{"compound": "Ga3 Sr3 Zn8", "space_group": "#2", "system": "neutral vacancy on the Zn sublattice (9-fold site), 28-atom cell, μi = μi(pure element)", "method": "HSE06", "remark": "doubtful: it includes the strain energy of another functional's geometry", "formation energy [eV]": 0.55}
{"compound": "Ba7 Bi2 La1 Se4", "space_group": "#6", "system": "near pair", "method": "r2SCAN+SOC", "remark": "doubtful: it includes the strain energy of another functional's geometry", "defect–defect interaction energy (negative if attractive) [eV]": -0.173}
{"compound": "Ag1 Cu2", "space_group": "#151", "system": "(0001)-oriented surface, 13.0 Å thin film", "method": "AM05", "remark": "doubtful", "work function [eV]": 4.57}
{"compound": "Sb3AsTe3", "space_group": "C2/m", "system": "neutral Li interstitial, 42-atom cell, from the pure elements", "method": "PET-OMAD-S (machine-learned potential)", "remark": "doubtful: it includes the strain energy of another functional's geometry", "formation energy [eV]": -1.03}
{"compound": "Ba1 Ge1 N4 Sn1 Sr1", "space_group": "#82", "method": "PBEsol", "S-wave velocity of the polycrystalline material [km s⁻¹]": 2.561, "Debye characteristic temperature from elastic data [K]": 337.2}
{"compound": "Fe3 Te4", "space_group": "#148", "system": "P on the Te site (3-fold site), site fraction 1/16", "method": "HSE06", "remark": "doubtful: the cells may be in different spin or electronic states, so their differences needn't come from the stated change", "net spin magnetization integrated over the cell [μB]": 31, "largest single-site spin moment (m_max) [μB]": 3.133}
{"compound": "Au4 Ca3 Sr1", "space_group": "#123", "method": "MS-B86bl", "electronic density of states near the Fermi level (within about 0.4 eV) [states/eV per atom]": 0.604}
{"compound": "ZnAl", "space_group": "P4/nmm", "method": "r2SCAN", "ΔEf [eV per atom]": 0.03}